Calculations on Ag2AuVTe4 (silver gold vanadium telluride) [P-42m, No. 111] with r2SCAN meta-GGA yield an a-axis length of 6.439 Å, a c lattice constant of 6.165 Å, a density of 6.328 g/cc, an average nearest-neighbor distance of 2.657 Å and an average distance between Au and its 4 nearest neighbours of 2.685 Å. With HSEsol, we obtain for a vanadium atom occupying a niobium lattice site in Nb4O5 (niobium oxide) [P4_2/nmc, No. 137] (1 out of 16) an electronic density of states near the Fermi level (within about 0.4 eV) of 0.179 states/eV per atom. Calculations on the point defect V_Cd[0] (site 1 of 6) in Cd6HgSe7 (cadmium mercury selenide) [R3m, No. 160] (42-site supercell, all Δμ = 0 relative to the elemental phases) with HSE06 hybrid DFT (remark: doubtful: it includes the strain energy of another functional's geometry) yield a defect formation energy of 4.28 eV. With GGA-PBEsol, we obtain for the (101) surface of CaLaCo4As4 (calcium lanthanum cobalt arsenide) [P4/mmm, No. 123] (d_slab = 3.7 Å) a specific surface energy of 1.21 J/m2. With r2SCAN meta-GGA, we obtain for MgPdO3 (magnesium palladium oxide) [R-3, No. 148] a density of 5.649 g/cc, an average nearest-neighbor distance of 1.997 Å, an a-axis length of 5.135 Å, a c lattice constant of 13.80 Å and an average distance between Pd and its 6 nearest neighbours of 2.010 Å. With r²SCAN+SOC, we obtain for the point defect Pt_Ru[0] (site 2 of 4) in Ti2Ru4PtAl3 intermetallic [R3m, No. 160] (calculated in a cell of 30 atoms) an electronic density of states near the Fermi level (within about 0.4 eV) of 0.212 states/eV per atom. With M08-SO, we obtain for Cs2K2OsO4 (cesium potassium osmium oxide) [C2/m, No. 12] (remark: doubtful) a calculated max. energy gap near EF of 4.286 eV. With rVV10, we obtain for a sheet of Ta2Pt3S2Se8 [C2/m] (1 layer) an enthalpy of formation of -0.38 eV per atom.